DFT results

Q: What does transition-state theory with Eckart tunneling on ωB97M-V//ωB97X-D3(BJ) give for the gas-phase protolysis Ti(N(CH3)2)4 + NH3 → Ti(N(CH3)2)3(NH2) + HN(CH3)2 (remark: this method missed its lab check on rates)?
A: The log10 of the reaction probability per collision (100 °C, high-pressure limit) is -12.2, the log10 of the reaction probability per collision (200 °C, high-pressure limit) is -10.7, the log10 of the reaction probability per collision (300 °C, high-pressure limit) is -9.7 and the log10 of the reaction probability per collision (400 °C, high-pressure limit) is -9.0.